Simulation summary

Crystal, Symmetry, Functional, Result
ScWMoO6, #163, r2SCAN+U, rms vibrational amplitude of scandium along a single axis at T = 0 K 0.042 Å; rms vibrational amplitude of tungsten along a single axis at T = 0 K 0.026 Å; rms vibrational amplitude of molybdenum along a single axis at T = 0 K 0.031 Å; rms vibrational amplitude of oxygen along a single axis at T = 0 K 0.053 Å
Ba5Ru2O9(O2), #15, r²SCAN, rms vibrational amplitude of barium along a single axis at T = 0 K 0.038 Å; rms vibrational amplitude of ruthenium along a single axis at T = 0 K 0.032 Å; rms vibrational amplitude of oxygen along a single axis at T = 0 K 0.066 Å